ZrO2(-111) (monoclinic, hydroxylated, bridging OH at 4.5 nm⁻²), surface Zr atom (bonded to 6 O and H; 1.3 Å below the adsorbate-free surface's top heavy atom) beside intact adsorbed SiH2Cl2, coverage 0.75 per nm²; PBEsol ΔSCF on r2SCAN+rVV10 geometries (remark: its lab check passed, but had no case like this; its calibration, in a metal, may not carry over; at best metastable, as a reacted form is lower; a bond of the surface opens; less sure for a transition metal in a compound); Zr 3d5/2 BE (vs. E_vac of the adsorbate-free surface, one-point calibration to experiment) 186.00 eV
α-Al2O3, La–Zn complex (La_Al–Zn_Al), in its lowest form at each charge; DFT (r2SCAN) (remark: not checked against measurements); relaxation volume ΔV_rel of the 0 charge state 22.2 Å³
Rh (Fm-3m), decohesion at a (111) layer of interstitial helium atoms, 4.0 He per nm² or 1 per 4 primitive cells of the plane, neutral cell, cut between atomic planes 2.19 Å apart; RPBE on rescaled r2SCAN geometries (remark: not checked against measurements; may be of another magnetic state); change in rigid work of separation per He atom relative to the pure crystal -3.28 eV; maximum traction under rigid separation (estimated at the r2SCAN peak-traction opening) 13.2 GPa; relative change in cohesive strength vs. the pure crystal (estimated at the r2SCAN peak-stress separation) -55.8 %
reactant complex of the gas-phase abstraction Cu(Me-amd) + O → Cu(CH3NC(CH3)NCH2) + OH, triplet; Me-amd: N,N'-dimethylacetamidinate; r2SCAN-D4//ωB97X-D3(BJ) (remark: not checked against measurements); 298 K enthalpy referenced to the isolated reactants -326.5 kJ/mol
NbC (Fm-3m), interstitial O atom (O_i), most stable site, O takes a site of C and pushes that atom out, O next to 6 Nb and 1 C, host C displaced off the lattice sites, O taken from H2O with release of H2; DFT (r2SCAN) (remark: not checked against measurements; the defect's cell may have distorted, which slightly raises its energy); solution energy E_sol excluding zero-point energy 3.82 eV; ZPE-corrected solution energy 3.58 eV
amorphous In-Ga-Zn oxide (In:Ga:Zn = 3:2:1), O atom (bonded to 1 In and 2 Ga; 1.97 Å from the defect) at interstitial H (charge -1; as a hydroxyl; nearest metals Ga at 2.6 Å, Ga at 2.6 Å, In at 2.6 Å, Ga at 2.6 Å and In at 2.7 Å); DFT (r2SCAN) (remark: not checked against measurements; a learned potential made the glass; it may ionize in a larger cell; metals trap two of the electrons, and in HSE06 such forms are almost never as stable as charge +1; without the cell's charged background, about 0.2 eV higher per unit of positive charge; with the core hole its sign may differ); initial-state O 1s binding energy relative to the average for oxygen in the defect-free film -0.16 eV; O 1s binding energy shift in the initial-state approximation, relative to the same atom without the defect -0.03 eV
4H-SiC, F–Ti complex (F_C–Ti_Si), 4H polytype, charge +3, on the C site with 4 Si at 1.88 to 1.90 Å and the Si site with 4 C at 1.88 to 1.89 Å; DFT (r2SCAN) (remark: such values missed their lab check); initial-state ΔEB(C 1s) w.r.t. perfect crystal (one atom at r = 3.1 Å from defect center, higher-valued of 2 site types at this r) 1.43 eV; initial-state shift in C 1s core-electron binding energy (ΔCEBE) from its perfect-crystal value, for a single atom 3.2 Å from the defect center 1.51 eV; initial-state shift in C 1s core-electron binding energy (ΔCEBE) from its perfect-crystal value, for a single atom 3.3 Å from the defect center 1.64 eV; initial-state shift in Si 2p core-electron binding energy (ΔCEBE) from its perfect-crystal value, for a single atom 3.3 Å from the defect center 1.12 eV; initial-state shift in Si 2p core-electron binding energy (ΔCEBE) from its perfect-crystal value, for a single atom 3.4 Å from the defect center 1.11 eV; initial-state shift in C 1s core-electron binding energy (ΔCEBE) from its perfect-crystal value, for a single atom 3.6 Å from the defect center 1.42 eV
AlP (F-43m), in shear on (111) along [11-2], other stresses relaxed; RPBE; true shear stress at a shear strain of 1.4% 0.53 GPa; true shear stress at a shear strain of 3.5% 1.27 GPa; true shear stress at a shear strain of 7% 2.40 GPa; true shear stress at a shear strain of 10.5% 3.36 GPa; true shear stress at a shear strain of 14% 4.19 GPa; true shear stress at a shear strain of 17.5% 4.88 GPa
NH3-mediated Ge–Si bond hydrolysis in GeH2(SiH3)–SiH3 (SiGe cluster model) in water, 3 further explicit waters, etchant at 1 mol/L, direct path with no adduct; r2SCAN-D4/SMD//B3LYP-D4 (remark: this method missed its lab check; the change with temperature is unreliable; ωB97M-V's barriers for Ge and SiGe are far above those from measured etch rates); log₁₀(k_TST/s⁻¹) per bond (80 °C, [etchant] = 1 M) -11.0
CH3CH(CH3)OH(ads) → CH3C(CH3)OH(ads) + H(ads) on Ir(111) with 1.9 nm⁻² of preadsorbed hexafluoroacetylacetonate, 1.61 nm² cell, hfac: hexafluoroacetylacetonate; rev-vdW-DF2 (remark: this method missed its lab check on clean surfaces' barriers; the barrier may be too low, as DFT didn't follow the whole path); forward barrier Ea,fwd, referenced to the adsorbed reactant 0.57 eV
the reaction AlH2(Cp)* → AlH2* + (Cp)* on Al/Ru-terminated RuAl(110); harmonic transition-state theory on optB88-vdW//rev-vdW-DF2 (remark: the same calculation in rev-vdW-DF2 missed its lab check on barriers; an adsorbate's ring lies on the surface, and has nearly left its metal; only an estimate, as no saddle converged; further bonds break past the saddle); decadic logarithm of the forward rate coefficient in s⁻¹ at 200 °C 6.2; decadic logarithm of the forward rate coefficient in s⁻¹ at 300 °C 7.6; decadic logarithm of the forward rate coefficient in s⁻¹ at 400 °C 8.6
ordered Hf0.5Zr0.5O2 (Pc), Hf-site Ag (Ag_Hf), polar orthorhombic phase, Hf and Zr in alternate (001) planes, charge 0, spin 1/2, about C1 symmetry, nucleus: O with 2 Hf at 2.10 to 2.14 Å, 1 Zr at 2.19 Å and 1 O at 2.20 Å, 2.2 Å from the atom with the most spin; r2SCAN on HSE06 geometries; CQ(¹⁷O) -4.34 MHz; spin density integrated over the atom's Voronoi cell 0.335 electrons
an O vacancy with added N near the interface of amorphous HfO2 on amorphous In2O3, 2.4 Å into the amorphous In2O3 from interface 1; HISS (remark: one site in one model; the glass itself may hold the carrier; includes a wider rearrangement of the stack; the same calculation in HSE06 missed its lab check); (+5/+4) charge transition level above the VBM of amorphous In2O3 2.14 eV
amorphous indium zinc oxide with an atomic In:Zn ratio of 2:1, In atom (with a share of the trapped electrons; neighbours O at 2.10, 2.10 and 2.34 Å; H at 2.39 Å; nearest metal In at 2.78 Å; 1.41 Å from the defect) at an O vacancy holding one H (charge -1; as H on metal; the missing O was bonded to 2 In and 1 Zn; nearest metals In at 1.4 Å, In at 2.0 Å, Zn at 3.1 Å, Zn at 3.2 Å and In at 3.7 Å); r2SCAN ΔSCF (remark: not checked against measurements; a learned potential made the glass; metals trap two of the electrons, and in HSE06 such forms are almost never as stable as charge +1; includes a lasting rearrangement of the glass; without the cell's charged background, about 0.2 eV higher per unit of positive charge); In 3d core-level binding energy shift relative to the In average in the defect-free film 0.12 eV
free-standing (-111) slab of monoclinic (P21/c) ZrO2 with 6 cation layers, bare, doped with 1 Al for Zr and 1 F for O per 44 Å² cell, dopants in the second cation layer; r2SCAN on r2SCAN+rVV10 geometries (remark: not checked against measurements); doping energy per Al atom with corundum Al2O3 and HF as reservoirs, forming monoclinic ZrO2 and H2O 0.202 eV per Al; change in vacuum-level discontinuity on dopant incorporation (surface near the dopants minus remote surface) 0.05 eV
Si(100)-(2×1), with one F on each dimer atom, etch step (*Ge)(*Si)(*SiF)SiF + F2(g) → (*Si)(*SiF)SiF2 + *GeF (F2 breaking the Si-Ge back bond; Ge in place of one of the site's Si neighbours), 1.18 nm² cell; HSE06-D3(BJ)//r2SCAN+rVV10 (remark: not checked against measurements); product energy relative to the separated reactants -6.19 eV